First-principles data

| Crystal | Space group | System | Functional | Remark | Result |
|---|---|---|---|---|---|
| pristine (010) surface of β-Ga2O3 | - | ordered monolayer of the alcohol C4H10O (R-OH → RO* + H*, R = butyl, H* on a surface anion), 1.46 molecules per nm², 1 per cell | BEEF-vdW on rev-vdW-DF2 geometries | not checked against measurements; the uncoated surface has a lower, rebuilt form; includes a rearrangement of the surface | reaction energy per molecule (from the uncoated surface and the gas, negative if favourable) -2.58 eV |
| Al2O3/cation-terminated In0.5Ga0.5As(001) | - | O atom (bonded to 1 Si at 1.64 Å and 1 Al at 1.91 Å with an angle of 123°; bonded to the added Si; 0.4 Å into the amorphous Al2O3 from the interface) at a Ga dangling bond (backed by two As and one O) with Si in place of the Ga (charge +1; spin moment 1 μB; 0.5 Å into the In0.5Ga0.5As from the interface) in a stack | hybrid DFT (HSE06) | one small model of the interface; the alloy is an ordered stand-in; the defect has rebonded away from its first site | intrinsic-atomic-orbital (IAO) charge of O (ground state) -0.83 e |
| monolayer NbOBr2 in the NbOI2 structure | - | at -1% biaxial strain, in a form with no polar shift, on the polar form's lattice | r²SCAN+rVV10 | not checked against measurements | energy relative to the polar form 4.3 meV per 8-atom cell |
| α-quartz SiO2 | P3221 | Cd on Si's site, charge +2, spin 2, about C2 symmetry, nucleus: Si with 4 O at 1.60 to 1.63 Å, 3.44 Å from the atom with the most spin, mean of 2 alike | DD-PBE0 on HSE06 geometries | a lower, rearranged state exists; the ground state is unsure | net spin on the atom (in its Voronoi cell) -0.001 electrons |
| argutite (GeO2) | - | Mn_Ge center, charge 0, spin 3/2, about D2h symmetry, nucleus: O with 2 Ge at 1.87 to 1.91 Å and 1 Mn at 1.88 Å, 1.88 Å from the atom with the most spin, mean of 4 alike | hybrid DFT (HSE06) | - | isotropic ¹⁷O hyperfine coupling a 0.81 MHz; axial ¹⁷O hyperfine coupling b (A∥ = a + 2b) -3.13 MHz; quadrupole coupling eQVzz/h of ¹⁷O 7.73 MHz; field-gradient asymmetry η 0.13; net spin on the atom (in its Voronoi cell) 0.011 electrons; net s spin on the atom (in its PAW sphere) -0.001 electrons |
| MgAl2O4 spinel | Fd-3m | Y on Mg's site | hybrid DFT (HSE06) | - | distance from the Y atom to its nearest neighbour, O (charge +1) 2.06 Å; displacement of the Y atom from the lattice site (charge +1) 0.01 Å |
| the gas-phase oxidative addition Pt(CH3)2 + SiHCl3 → PtH(SiCl3)(CH3)2 | - | - | ωB97X-D3(BJ) | a species has a lower, rearranged form; the bond is only partly broken in the product | reaction entropy at 298 K and 1 bar -159.5 J/(mol K); zero-point contribution to the reaction enthalpy 4.5 kJ/mol |
| gaseous PtF6 | - | name: platinum hexafluoride | binary-encounter-Bethe (BEB) theory on G0W0 levels//ωB97X-D3(BJ) | not checked against measurements | total electron-impact ionization cross section at 200 eV 11.0 Å²; total electron-impact ionization cross section at 500 eV 7.36 Å²; total electron-impact ionization cross section at 1000 eV 4.72 Å² |
| Si2N2O | Cmc21 | B on Si's site next to C on N's site, charge -1, spin 1/2, about C1 symmetry, nucleus: O with 2 Si at 1.62 to 1.64 Å, 2.8 Å from the atom with the most spin | PBEsol on HSE06 geometries | - | isotropic ¹⁷O hyperfine coupling a -21.2 MHz; axial ¹⁷O hyperfine coupling b (A∥ = a + 2b) -3.19 MHz; quadrupole coupling eQVzz/h of ¹⁷O -4.98 MHz; net spin on the atom (in its Voronoi cell) 0.024 electrons |
| amorphous InGaZnO4 with a surface OH density of 6.9 nm⁻² | - | band of the O-H stretch of hydrogen-bonded OH bonded to In and Zn (mixed with the O-H stretch of hydrogen-bonded OH bonded to two Zn; one mode per cell) at the reacting site before the step O-H* + O-SiH2(NEt2)* → (O)2SiH2* + HNEt2 (earlier: SiH2(NEt2)2 binds at O-H and loses NEt2 as HNEt2), 1.2 nm² cell | r²SCAN+rVV10 | such values missed their lab check in r2SCAN+rVV10; one small patch, and a learned potential made the glass; rough for a hydrogen-bonded group | anharmonic wavenumber (Morse estimate) 3448 cm-1 |
| Ir | Fm-3m | cleavage fracture on a (111) plane decorated with Pb_Ir substitutional defects, 3.91 Pb per nm² or 1 per 4 primitive cells of the plane, neutral cell, cut between atomic planes 2.22 Å apart, with Pb on the relaxed surface after cleaving | DFT (r2SCAN) | - | work function (of the face with Pb) 4.22 eV |
| single Zn adatom at an A step (with a square microfacet) of Al(111) | - | - | transition-state theory on PBEsol with r²SCAN+rVV10's prefactor | the same calculation in r2SCAN+rVV10 missed its lab check on barriers | rate per path of descending the step by a hop (25 °C) 1.9e+09 s⁻¹; rate per path of descending the step by a hop (100 °C) 7.4e+09 s⁻¹; rate per path of descending the step by a hop (250 °C) 3.6e+10 s⁻¹; rate per path of descending the step by a hop (400 °C) 8.8e+10 s⁻¹ |
| O_i near the a-HfO2/a-In2O3 interface | - | 1.4 Å into the amorphous In2O3 from interface 1, bonded to 2 In + 1 O at charge +2, bonded to 4 In at charge -2, Fermi level at the VBM of amorphous In2O3, against O2 molecules | HISS | one site in one model; not checked against measurements | formation energy (charge 0) 0.64 eV |
| rutile (O2Ti) | - | Mg_Ti center, net spin 1 μB at charge -1 and 0 μB at charge -2 | HISS + one-dimensional multiphonon theory with HSE06 coupling | one charge is never the lowest (negative U); depends on the cell's size; other routes probably dominate; such values missed their lab check badly, and real capture can be far faster | direct multiphonon capture cross-section at 300 K (electron capture at charge -1) 3.8e-23 cm² |
| 4H-SiC(0001) with 1 ML H (one per top Si) | - | reaction Si-H* + ZnEt2 → Si-ZnEt* + C2H6 (ligand exchange on a hydrogen-ended surface), 0.98 nm² cell | r²SCAN+rVV10 | on the hexagonally stacked one of this polytype's two terraces | highest occupied level of the slab (before the step, relative to vacuum) -6.14 eV; lowest unoccupied level of the slab (before the step, relative to vacuum) -3.30 eV; change in the cell's outward dipole (at the transition state, from the surface before the step) 0.13 e Å |
| CCO* → CO* + C* on O-precovered Mo(321) (18.9 O/nm²) | - | 1.11 nm² cell | harmonic transition-state theory on optB88-vdW//rev-vdW-DF2 | the same calculation in rev-vdW-DF2 missed its lab check on clean surfaces' barriers; the surface itself rearranges; the layer rearranges into a higher form than its reference, and a lower one may exist; an adsorbed state may be short-lived; the layer has a lower arrangement that the search missed; counts from the reactant's rearranged layer; may include a further rebuilding of the surface | log10 of the backward rate constant in s⁻¹ (300 °C, per site at unit coverages) -21.8 |